Calculated properties

(112) Nb4As3 surface in Cmcm, No. 63 by r2SCAN meta-GGA → electron work function 4.2 eV
TaOsC in P3 by r2SCAN meta-GGA → calculated E_gap 0.0 eV
Y4FeAs4O in I4mm, No. 107 by r2SCAN+rVV10 → ρ 5.48 g/cm³, energy relative to the most stable decomposition products 107 meV/atom, cohesive energy per atom 5.53 eV atom⁻¹, total density of states (TDOS) at EF 0.30 per eV per atom
Mn2MoIn in Fm-3m by r2SCAN meta-GGA → formation energy from the elements 0.1 eV atom⁻¹
Fe5V4O15 in C2/c, No. 15 by r2SCAN+U → maximum local magnetic moment 3.94 Bohr magnetons, Js 0.00 T, magnetic energy difference ΔE = E_other − EFM (lowest-energy other order) -53 meV per magnetic atom
Cu6CoMo4O16 in F-43m, No. 216 by r2SCAN+U → ρ 1.31 g/cm³, energy relative to the most stable decomposition products 169 meV/atom
GaZr2MoN5 in P1 by r2SCAN meta-GGA → volume 12 Å^3/atom
Mn2SiO6 in Pnnm, No. 58 by LDA+U → GBT spin-spiral twist rate 382 ° per nm
Fe2InO4 in Cm, No. 8 by r2SCAN+U → maximum local magnetic moment 3.82 Bohr magnetons, Js 0.32 T, magnetic energy difference ΔE = E_other − EFM (lowest-energy other order) -115 meV per magnetic atom
CuNbO4 in P2/c, No. 13 by r2SCAN meta-GGA → formation energy from the elements -1.8 eV atom⁻¹
AgCuFeCrO4 in Pmm2, No. 25 by r2SCAN+U → volume 12 Å^3/atom
Sr2TiGeO6 in I4_1/amd, No. 141 by HSE06 hybrid DFT → calculated E_gap 4.0 eV
ZrCrGe in Pnma, No. 62 by r2SCAN meta-GGA → maximum local magnetic moment 2.97 Bohr magnetons, Js 0.00 T, absolute spin polarisation at the Fermi level 0.00 %, magnetic energy difference ΔE = E_other − EFM (lowest-energy other order) -210 meV per magnetic atom
YNbCo in R-3m by r2SCAN meta-GGA → ρ 6.02 g/cm³, energy relative to the most stable decomposition products 253 meV/atom, cohesive energy per atom 4.93 eV atom⁻¹, total density of states (TDOS) at EF 0.76 per eV per atom
Ba3Ru2O9 in R-3c by r2SCAN meta-GGA → incompressibility 79 GPa
IrP2O5 in C2/c, No. 15 by r2SCAN+rVV10 → ρ 5.48 g/cm³, energy relative to the most stable decomposition products 281 meV/atom, cohesive energy per atom 5.23 eV atom⁻¹, total density of states (TDOS) at EF 0.26 per eV per atom